* nickel monoaluminide in #221, Cr in solid solution, chemical potentials bounded by the elemental phases or spontaneous vacancy formation, competing compounds not considered: PBEsol on r2SCAN geometries (remark: the same calculation in r2SCAN missed its lab check; this route is in doubt) equilibrium activation energy of diffusion by Ni vacancies, from its most stable site (Ni-rich) 5.08 eV, equilibrium activation energy of diffusion by Ni vacancies, from its most stable site (Al-rich) 2.63 eV
* dinickel silicide in #62, Sb in solid solution, chemical potentials bounded by the elemental phases or spontaneous vacancy formation, competing compounds not considered: optB86b-vdW on r2SCAN geometries (remark: the same calculation in r2SCAN missed its lab check; this route is in doubt) equilibrium activation energy of diffusion by Ni vacancies, from its most stable site (Ni-rich) 5.68 eV, equilibrium activation energy of diffusion by Ni vacancies, from its most stable site (Si-rich) 2.46 eV